First-principles data

| Crystal | Method | Remark | Reaction energy with each species adsorbed separately [eV] |
|---|---|---|---|
| O elimination from cyclo[CH(O)CHCHCHCHCH]* to give C6H6* and O* on the (0001) facet of Ru | rev-vdW-DF2 | not checked against measurements | -1.35 |